Computed values

the aqueous oxidation of the Si-Si bond of SiHF2-SiH3 (a cluster model of silicon) by ClO⁻ (3 further explicit waters, etchant at 1 mol/L, multistep oxidation) was studied in r2SCAN-D4/SMD//B3LYP-D4 (remark: this method missed its lab check; the vibrations don't confirm a saddle), where its Gibbs energy of the first transition state relative to the separated reactants (Si-O forms, 25 °C) equals 29.6 kJ/mol.

Within HSE06 ΔSCF on r2SCAN+rVV10 geometries, an Al atom (in C2H6Al; bonded to 2 C, and to O of the surface) of the adsorbed product of the step O-H* + AlMe3 → O-AlMe2* + CH4 on Si$_{0.5}$Ge$_{0.5}$(100) with OH and H coadsorbed at the Si and Ge sites, respectively, of every dimer, on alternate sides of the row (areal coverage of 0.82 per square nanometer) (remark: not checked against measurements; one random arrangement of the alloy; the product may have lower forms) is found to have a core-level Al 2p3/2 binding-energy shift (relative to Al bonded to 3 C in gaseous AlMe3) of -0.69 eV.

Within r2SCAN on HSE06 geometries, N on O's site next to N on O's site in Si2N2O in Cmc21 (charge -1, spin 1/2, about Cs symmetry, nucleus: N with 2 Si at 1.70 Å, part of the defect and with the most spin) (remark: this charge is never the stable one; in a test radical the isotropic part was over 25% off the all-electron value) is found to have an isotropic ¹⁴N hyperfine coupling a of 47.2 MHz and an axial ¹⁴N hyperfine coupling b (A∥ = a + 2b) of 36.5 MHz.

Within r2SCAN-D4//ωB97X-D3(BJ), the gas-phase oxidative addition Rh(hfac)(CO)2 + HCl → RhH(hfac)Cl(CO)2 (hfac: hexafluoroacetylacetonate) (remark: the same calculation in ωB97M-V missed its lab check on activation energies) is found to have an activation enthalpy at 298 K (from separated reactants, singlet path) of 65.6 kJ/mol.

Re on the Y site in YAG garnet was studied in DD-RSH-CAM, where its emission width at 300 K (electron capture at charge +2) equals 0.89 eV.

The band of the antisymmetric C-H stretch of CH2 bonded to C and N (2 modes per cell) at the reacting site after the step O-H* + SiMe3(NEt2) → O-SiMe2(NEt2)* + CH4 on amorphous SiO2 with 4.1 OH per nm² (1.5 nm² cell) was studied in r2SCAN+rVV10 (remark: not checked against measurements; one small patch, and a learned potential made the glass; the product may have lower forms), where its infrared intensity (per cell, field normal to the surface) equals 5.0 km/mol.

Pb on the Ga site in monoclinic gallium(III) oxide (octahedrally coordinated Ga site, q = +1, defect density 1e20 cm⁻³, without phonon-carrier scattering) was studied in PBEsol (partly with r2SCAN force constants) + T-matrix and Boltzmann transport (remark: the same calculation in r2SCAN missed its lab check on dopants that give free carriers), where its mean phonon-defect scattering rate from the mass change alone (1.5 THz) equals 3.4 ns⁻¹, its mean phonon-defect scattering rate from the mass change alone (2 THz) equals 24 ns⁻¹, its mean phonon-defect scattering rate from the mass change alone (3 THz) equals 89 ns⁻¹, its mean phonon-defect scattering rate from the mass change alone (4 THz) equals 47 ns⁻¹ and its mean phonon-defect scattering rate from the mass change alone (6 THz) equals 24 ns⁻¹.

Within HSE, Sc on the Hf site adjacent to Mg on the Hf site in baddeleyite-type hafnia (charge 0, spin 1/2, about C1 symmetry, nucleus: O with 1 O at 1.33 Å, 1 Mg at 2.28 Å and 1 Hf at 2.31 Å, 1.33 Å from the atom with the most spin) is found to have an isotropic ¹⁷O hyperfine coupling a of -40.4 MHz, an axial ¹⁷O hyperfine coupling b (A∥ = a + 2b) of -78.1 MHz, a net spin on the atom (in its Voronoi cell) of 0.435 electrons, a net s spin on the atom (in its PAW sphere) of 0.008 electrons and a net p spin on the atom (in its PAW sphere) of 0.366 electrons.

Within r2SCAN-D4/SMD//B3LYP-D4, Ge-Ge bond cleavage in Ge(GeH$_3$)(OH)$_2$-GeH$_3$ (a cluster model of germanium) by OH⁻ in aqueous solution (with 4 extra explicit water molecules and 1 M etchant, via an associative route) (remark: this method missed its lab check) is found to have a Gibbs energy of the reactant complex relative to the separated reactants (25 °C) of -2.9 kJ/mol, a Gibbs energy of the first transition state relative to the separated reactants (Ge-O forms and H transfer, 25 °C) of 23.5 kJ/mol, a Gibbs energy of the first intermediate relative to the separated reactants (adduct, 25 °C) of 22.6 kJ/mol, a Gibbs energy of the second transition state relative to the separated reactants (Ge-Ge breaks, 25 °C) of 54.1 kJ/mol, a Gibbs energy of the second intermediate relative to the separated reactants (with the bond broken and a new group on the center, 25 °C) of 43.5 kJ/mol and a Gibbs energy of the third transition state relative to the separated reactants (H transfer, 25 °C) of 52.0 kJ/mol.

the gas-phase reaction Ti(SiMe3)(OMe)3 → Ti(OMe)3 + SiMe3 was studied in a collision-limit estimate on PBE0-D3(BJ) (remark: not checked against measurements), where its log10 of an upper bound on the high-pressure rate constant in s⁻¹ (200 °C) equals -1.1, its log10 of an upper bound on the high-pressure rate constant in s⁻¹ (300 °C) equals 2.6 and its log10 of an upper bound on the high-pressure rate constant in s⁻¹ (400 °C) equals 5.2.

a shorted capacitor of wurtzite Al0.67Sc0.33N (0001) between Mo(110) electrodes (8 cation planes thick, ordered alloy with zigzag chains of the rarer cation, bcc Mo strained to fit the film, single domain, with 1/3 F added for each outermost cation at its top interface, polarized away from the top interface) was studied in PBEsol on r2SCAN+rVV10 geometries (remark: the same calculation in HSE06 missed its lab check; an interface reacted), where its electron barrier (interface that the polarization points away from) equals 0.85 eV, its electron barrier (interface that the polarization points toward) equals 1.12 eV, its hole barrier (interface that the polarization points away from) equals 1.92 eV and its hole barrier (interface that the polarization points toward) equals 1.64 eV.

Within HISS, La on Hf's site in HfSiO4 in I41/amd (net spin 2 μB at charge +1 and 1 μB at charge 0) (remark: such values missed their lab check) is found to have an emission width at 0 K (electron capture at charge +1) of 0.64 eV.